Simulation summary

| crystal | symmetry | system | experimental value | method | remark | result |
|---|---|---|---|---|---|---|
| hexagonal Na3Bi | P63/mmc | (10-10) surface, 4.7 Å film | - | PBEsol | - | surface energy 0.46 J/m^2 |
| clausthalite (lead selenide) | - | (110) surface plane, 15.4 Å thick | bulk PbSe (halite, Fm-3m): band gap 0.27 eV | PBEsol | doubtful: the gap is so narrow that the bands may be crossed or inverted | calculated E_gap 0.05 eV |